1. gaseous WSF3, name: trifluorosulfidotungsten: ωB97M-V without VV10//ωB97X-D3(BJ) permanent electric dipole moment 0.38 D
2. gaseous Cu(hfac), hfac: hexafluoroacetylacetonato: PBE0-D3(BJ) total dipole moment 2.57 D, E(HOMO) -7.00 eV, calculated ε_LUMO − ε_HOMO 4.30 eV, E_ZPVE 176.5 kJ mol⁻¹, S°(298 K) 475 J/(mol K), harmonic vibrational frequency of the most intense IR band 1197 cm^-1
3. gaseous HfF2(OH)2, name: difluorodihydroxohafnium: ωB97M-V without VV10//ωB97X-D3(BJ) permanent electric dipole moment 3.36 D
4. gaseous SnH2(NMe2), name: (dimethylamido)dihydridotin: ωB97M-V without VV10//ωB97X-D3(BJ) permanent electric dipole moment 1.05 D
5. gaseous BiI, name: bismuth monoiodide: ωB97M-V without VV10//ωB97X-D3(BJ) permanent electric dipole moment 2.32 D
6. gaseous MoH(OSi(NH2)3)(MeCp)(CO)(NO): ωB97X-D3(BJ) magnitude of the dipole moment 2.98 D
7. gaseous Hf(OSiH2OSiH2OSiH2OSiH2Cl)Cl3: ωB97X-D3(BJ) magnitude of the dipole moment 3.76 D
8. pair of neutral Al and K atoms in vacuum, lowest electronic state found, positive if the K end is positive: scalar-relativistic r²SCAN net electric dipole at a pair distance of 0.4 Å 0.09 D, net electric dipole at a pair distance of 0.45 Å -0.91 D, net electric dipole at a pair distance of 0.5 Å 1.74 D, net electric dipole at a pair distance of 0.6 Å 2.31 D, net electric dipole at a pair distance of 0.7 Å 2.86 D, net electric dipole at a pair distance of 0.8 Å 2.99 D
9. gaseous GaMe2(iBu), name: isobutyldimethylgallium: ωB97M-V without VV10//ωB97X-D3(BJ) permanent electric dipole moment 0.15 D
10. gaseous Ga(SiCl3)(CH3)2: ωB97X-D3(BJ) magnitude of the dipole moment 3.18 D
11. gaseous Cu(OMe): PBE0-D3(BJ) total dipole moment 3.50 D, E(HOMO) -6.34 eV, calculated ε_LUMO − ε_HOMO 3.73 eV, E_ZPVE 106.6 kJ mol⁻¹, S°(298 K) 286 J/(mol K), harmonic vibrational frequency of the most intense IR band 1114 cm^-1
12. gaseous c-C4H3F5, name: 1,1,2,2,3-pentafluorocyclobutane: ωB97M-V without VV10//ωB97X-D3(BJ) permanent electric dipole moment 2.49 D, average static electronic dipole polarizability 7.50 Å3
13. an isolated pair of neutral Ru and Hg atoms, lowest electronic state found, positive if the Hg end is positive: scalar-relativistic r²SCAN net electric dipole at a pair distance of 0.4 Å 0.27 D, net electric dipole at a pair distance of 0.45 Å -2.03 D, net electric dipole at a pair distance of 0.5 Å -5.12 D, net electric dipole at a pair distance of 0.6 Å -5.49 D, net electric dipole at a pair distance of 0.7 Å -4.44 D, net electric dipole at a pair distance of 0.8 Å -4.25 D
14. gaseous Hf(OH)3, name: trihydroxohafnium: ωB97M-V without VV10//ωB97X-D3(BJ) permanent electric dipole moment 0.03 D
15. gaseous [ZnH(OtBu)]2: PBE0-D3(BJ) total dipole moment 0.02 D, E(HOMO) -7.48 eV, calculated ε_LUMO − ε_HOMO 7.24 eV, E_ZPVE 695.3 kJ mol⁻¹, S°(298 K) 563 J/(mol K), harmonic vibrational frequency of the most intense IR band 460 cm^-1
16. gaseous AlC12H25N2, the monomer of Al2(C8H15N2)2(Et)4 (C8H15N2 has SMILES CCC(C)N=C1CCC[N-]1), from the crystal with space group P21/c, 2 formula units per primitive cell: rev-vdW-DF2 dipole moment magnitude 3.54 D
17. pair of neutral Sc and Co atoms in vacuum, lowest electronic state found, positive if the Co end is positive: scalar-relativistic r²SCAN net electric dipole at a pair distance of 1.1 Å -3.53 D, net electric dipole at a pair distance of 1.2 Å -3.37 D, net electric dipole at a pair distance of 1.3 Å -3.17 D, net electric dipole at a pair distance of 1.4 Å -2.97 D, net electric dipole at a pair distance of 1.5 Å -2.87 D, net electric dipole at a pair distance of 1.6 Å -2.83 D
18. gaseous SiF3(iPr-amd), iPr-amd: N,N'-diisopropylacetamidinato: PBE0-D3(BJ) total dipole moment 6.50 D, E(HOMO) -6.82 eV, calculated ε_LUMO − ε_HOMO 6.25 eV, E_ZPVE 670.6 kJ mol⁻¹, S°(298 K) 547 J/(mol K), harmonic vibrational frequency of the most intense IR band 1541 cm^-1
19. gaseous NiCl2(CO): PBE0-D3(BJ) (remark: a ground state's spin is unsure) total dipole moment 2.86 D, E(HOMO) -8.33 eV, calculated ε_LUMO − ε_HOMO 4.07 eV, E_ZPVE 25.1 kJ mol⁻¹, S°(298 K) 365 J/(mol K), harmonic vibrational frequency of the most intense IR band 2281 cm^-1
20. gaseous TiCl3(NC4H8), name: trichloro(pyrrolidino)titanium: ωB97M-V without VV10//ωB97X-D3(BJ) permanent electric dipole moment 4.68 D
21. gaseous Ir(acac)3, acac: acetylacetonate: ωB97X-D3(BJ) magnitude of the dipole moment 0.00 D
22. gaseous TaF5(CO): PBE0-D3(BJ) total dipole moment 1.95 D, E(HOMO) -11.61 eV, calculated ε_LUMO − ε_HOMO 9.05 eV, E_ZPVE 48.6 kJ mol⁻¹, S°(298 K) 409 J/(mol K), harmonic vibrational frequency of the most intense IR band 657 cm^-1
23. gaseous W(PF3)2, name: bis(trifluorophosphine)tungsten: ωB97M-V without VV10//ωB97X-D3(BJ) permanent electric dipole moment 5.60 D
24. pair of neutral Ne and In atoms in vacuum, lowest electronic state found, positive if the In end is positive: scalar-relativistic r²SCAN net electric dipole at a pair distance of 0.5 Å -0.95 D, net electric dipole at a pair distance of 0.6 Å -0.70 D, net electric dipole at a pair distance of 0.7 Å -0.81 D, net electric dipole at a pair distance of 0.8 Å -1.06 D, net electric dipole at a pair distance of 0.9 Å -4.44 D, net electric dipole at a pair distance of 1 Å -3.51 D